{"formula": "ordered In₀.₅Ga₀.₅S", "sg": "Cm, monoclinic", "xc": "HSE03", "calculated Eg^dir [eV]": 2.656}
{"formula": "ordered In₀.₈Ga₀.₂P₀.₂Sb₀.₈", "sg": "Cm, monoclinic", "xc": "HISS", "calculated Eg^dir [eV]": 0.615, "direction-averaged hole mass mh (harmonic mean) [mₑ]": 0.090}
{"formula": "Ga2 Ge2 O7", "sg": "P2₁/c, monoclinic", "case": "(010) face, 14.6 Å thick film", "xc": "DFT (r2SCAN)", "calculated Eg^dir [eV]": 2.690}
{"formula": "MgCdS2", "sg": "Cm", "xc": "hybrid DFT (HSE06)", "calculated Eg^dir [eV]": 3.151}
{"formula": "RbNa2TaSe4", "sg": "I-42m", "case": "(100) surface, 3.8 Å film", "xc": "hybrid DFT (HSE06)", "calculated Eg^dir [eV]": 2.848}
{"formula": "Ge2 Sn1", "sg": "Imma, orthorhombic", "case": "(100) face, hydrogen-terminated film, 8.4 Å thick", "xc": "HSEsol", "calculated Eg^dir [eV]": 1.481}
{"formula": "Ba4SbS2", "sg": "Cmcm", "case": "(110) surface, 8.9 Å film", "xc": "r2SCAN+D4", "remark": "doubtful: the gap is so narrow that the bands may be crossed or inverted", "calculated Eg^dir [eV]": 0.161}
{"formula": "ZnHfN2", "sg": "R-3m", "case": "(11-20) surface, 13.2 Å film", "xc": "HSE03", "calculated Eg^dir [eV]": 2.232}